First-principles data

Crystal  Space group  Functional  Result
orthorhombic ThOsSb₃  Pbcm  revTPSS  density 10.63 g/cm³; states at Fermi level 0.48 per eV per atom
cubic Ru₂SiO₄  Fd3̄m  HSE06, on the structure from r2SCANh  electronic permittivity in HSE06 5.23
hexagonal WMo₃Se₈  P6̄m2  HSE06  calculated least direct gap 1.69 eV; calculated band gap with spin-orbit coupling 1.27 eV
La2Si2P5H  P21  HSE06  calculated least direct gap 1.14 eV
Ti2NbWC4  P63/mmc  r²SCAN  shear modulus 207 GPa; Young's modulus 506 GPa
BaPd3Sb5  P6/mmm  r²SCAN  density 7.40 g/cm³; energy above competing phases 186 meV/atom; cohesive energy 3.44 eV/atom; states at Fermi level 0.52 per eV per atom
ScIrSeS2  Pnma  r²SCAN  volume 17.7 Å³ per atom
half-Heusler MgCuSb  F-43m  r²SCAN  magnetic moment 0.00 μB per atom